First-principles data

free-standing hexagonal BN monolayer with one N atom replaced by Nb was studied in HSE06 hybrid DFT (remark: the same atoms are lower as another defect; such sites, shapes and spins missed their lab check), where its nearest-neighbour Nb–B distance in charge state 0 equals 2.19 Å, its Bader partial charge on the Nb atom, cell charge 0 equals 0.60 e, its M_tot (spin only, q = -1) equals 1 μ_B, its nearest-neighbour Nb–B distance in charge state -1 equals 2.18 Å and its Bader partial charge on the Nb atom, cell charge -1 equals 0.35 e.